Calculated properties

r²SCAN predicts that Ga2V3Nb (space group C2/m) has a nearest neighbours (V–V) of 2.52 Å, a nearest neighbours (V–Ga) of 2.57 Å and a nearest neighbours (Nb–V) of 2.63 Å.

r²SCAN gives Ca2Ru2Si2C (space group C2/m) an electrons per atom (filled shells, Ru 4d) of 7.5, a band centre from the Fermi level (filled shells, Ru 4d) of -3.10 eV, an electrons per atom (filled shells, Si 3p) of 3.1, a band centre from the Fermi level (filled shells, Si 3p) of -3.08 eV, an electrons per atom (filled shells, C 2p) of 3.2 and a band centre from the Fermi level (filled shells, C 2p) of -4.16 eV.

r²SCAN gives Ag2Pd5La (space group I4/mmm) a colour CIELAB (L*) of 79, a colour CIELAB (a*) of 1, a colour CIELAB (b*) of 4 and a colour CIELAB (C*) of 4.

r2SCAN shifted to the HSE06 gap predicts that PuK2Rb2O6 (space group C2/m) has a refractive index at 589 nm (at 17° from a) of 1.87, a refractive index at 589 nm (at 39° from c) of 1.88 and a refractive index at 589 nm (along b) of 1.91.

r²SCAN predicts that Zn5Pd4Y2 (space group Fmmm) has an interband ε2 (0.5 eV) of 113, an interband ε2 (0.75 eV) of 45, an interband ε2 (1 eV) of 26, an interband ε2 (1.25 eV) of 25, an interband ε2 (1.5 eV) of 20 and an interband ε2 (2 eV) of 13.

r²SCAN gives MgPt2Zn3Si2 (space group P3m1) a volume of 15.4 Å³ per atom.

r²SCAN predicts that GaMn2BiS6 (space group P2_1/m) has a band centre from the Fermi level (filled shells, Ga 4s) of -8.45 eV, an electrons per atom (filled shells, Ga 4p) of 1.7, an electrons per atom (filled shells, S 3p) of 4.7 and a band centre from the Fermi level (filled shells, S 3p) of -3.34 eV.

r²SCAN gives In4Ag2PdLa (space group R-3m) a permittivity at 633 nm (ε1) of -4.2 and a permittivity at 633 nm (ε2) of 24.